First-principles data

At the GGA-PBEsol level, SrCa2F6 (P-31m) (+0.8% biaxial strain parallel to (0001)) shows an E_strained − E_unstrained of 0.457 meV/atom and an average in-plane stress (tensile positive) of 0.553 GPa.
According to MACE-MPA-0 (machine-learned potential), ScSbSe (P4/nmm) (uniaxial [001] strain of +4.5%) has an E_strained − E_unstrained of 13.14 meV/atom and a uniaxial stress (tension positive) of 3.532 GPa.
At the GFN1-xTB (tight binding) level, laitakarite (Bi4Se3) (R-3m) (uniaxial [1-100] strain of -1.5%) shows an E_strained − E_unstrained of 0.983 meV/atom and a uniaxial stress (tension positive) of -0.763 GPa.
According to GGA-PBEsol, half-Heusler TiCoSb ((001) in-plane biaxial strain of +2.4%, no out-of-plane cell relaxation) has an E_strained − E_unstrained of 20.10 meV/atom and an average in-plane stress (tensile positive) of 7.994 GPa.
At the GFN1-xTB (tight binding) level, Zr3S2Se4 (R3) (uniaxial [0001] strain of -1%) (remark: doubtful: it relaxed to a cell whose proportions differ from the given one's by over 8%) shows an E_strained − E_unstrained of 0.350 meV/atom and a uniaxial stress (tension positive) of -0.469 GPa.
According to SevenNet-0 (machine-learned potential), antiperovskite Mg3NSb (+0.8% biaxial strain parallel to (001)) has an E_strained − E_unstrained of 0.777 meV/atom and an average in-plane stress (tensile positive) of 0.918 GPa.
At the DFT-LDA level, alpha-Al4SiC4 (uniaxial [11-20] strain of +2.25%) shows an E_strained − E_unstrained of 5.573 meV/atom and a uniaxial stress (tension positive) of 7.229 GPa.
At the TM level, Mg2ZnO3 (I4/mmm) (uniaxial [001] strain of -0.8%) shows an E_strained − E_unstrained of 0.528 meV/atom and a uniaxial stress (tension positive) of -2.083 GPa.
According to PET-OMat-S (machine-learned potential), ordered GaP0.5Sb0.5 (P3m1) (uniaxial [1-100] strain of +0.5%) has an E_strained − E_unstrained of 0.173 meV/atom and a uniaxial stress (tension positive) of 0.418 GPa.
According to r²SCAN+rVV10, B2 PdAl (Pm-3m) (+2.4% biaxial strain in the (001) plane) (remark: doubtful: the k-mesh, or the interpolation on it, may be too coarse) has an E_strained − E_unstrained of 5.901 meV/atom and an average in-plane stress (tensile positive) of 3.860 GPa.
According to vdW-DF-C09, α-AgGaO2 ((0001) in-plane biaxial strain of -3%, no out-of-plane cell relaxation) has an E_strained − E_unstrained of 24.18 meV/atom and an average in-plane stress (tensile positive) of -11.44 GPa.
At the GGA-PBEsol level, 2H-BaNiO3 (P63/mmc) (+1.5% biaxial strain in the (10-10) plane, other dimensions held) shows an E_strained − E_unstrained of 4.339 meV/atom and an average in-plane stress (tensile positive) of 3.460 GPa.
At the SevenNet-l3i5 (machine-learned potential) level, LiAgGa2S4 (I-42m) ((001) in-plane biaxial strain of +2.4%, no out-of-plane cell relaxation) shows an E_strained − E_unstrained of 8.087 meV/atom and an average in-plane stress (tensile positive) of 2.442 GPa.
According to GFN1-xTB (tight binding), ZrMoS4 (Pmmn) (uniaxial [100] strain of +1.2%) (remark: doubtful: it relaxed to a cell whose proportions differ from the given one's by over 8%) has an E_strained − E_unstrained of 0.956 meV/atom and a uniaxial stress (tension positive) of 1.051 GPa.
At the PET-OMat-S (machine-learned potential) level, Cs3RbTe2 (P-4m2) (+1.5% biaxial strain in the (001) plane, other dimensions held) shows an E_strained − E_unstrained of 1.931 meV/atom and an average in-plane stress (tensile positive) of 0.337 GPa.
At the CHGNet 0.3.0 (machine-learned potential) level, ZnHfO3 (R3c) (uniaxial [1-100] strain of +1.5%) shows an E_strained − E_unstrained of 1.511 meV/atom and a uniaxial stress (tension positive) of 2.770 GPa.
According to SCAN, Pb2SnS3 (Immm) (+1.5% biaxial strain parallel to (010)) has an E_strained − E_unstrained of 5.482 meV/atom and an average in-plane stress (tensile positive) of 2.186 GPa.
At the MACE-MPA-0+D3(BJ) (machine-learned potential) level, GdVO4 (P4/nbm) (-3% [110] uniaxial strain, lateral dimensions fixed) shows an E_strained − E_unstrained of 7.049 meV/atom and a uniaxial stress (tension positive) of -6.281 GPa.
At the r2SCAN meta-GGA level, Ag3AuTeSe (R3) (+1.6% biaxial strain in the (0001) plane) shows an E_strained − E_unstrained of 2.886 meV/atom and an average in-plane stress (tensile positive) of 1.186 GPa.
At the r²SCAN+D3(BJ)-ATM level, K2NaBi (P63/mmc) (-2% biaxial strain in the (0001) plane) shows an E_strained − E_unstrained of 3.888 meV/atom and an average in-plane stress (tensile positive) of -0.843 GPa.
At the GGA-PBEsol level, 15R-ZnS (R3m) (+1.6% biaxial strain in the (0001) plane) shows an E_strained − E_unstrained of 4.722 meV/atom and an average in-plane stress (tensile positive) of 2.411 GPa.
At the EAM (force field) level, Ti2TaW5 (C2/m) (+1.5% biaxial strain parallel to (001)) shows an E_strained − E_unstrained of 8.962 meV/atom and an average in-plane stress (tensile positive) of 5.664 GPa.
According to HSE06 hybrid DFT, Co2ZnSn (Fm-3m) (+2.4% biaxial strain parallel to (110)) (remark: doubtful) has an E_strained − E_unstrained of 7.130 meV/atom and an average in-plane stress (tensile positive) of 2.602 GPa.
According to rigid-ion Morse (force field), K2NiF4-type Ca2SiO4 (under +4.5% shear between [001] and [100]) has an E_strained − E_unstrained of 5.605 meV/atom and a σ_shear of 3.624 GPa.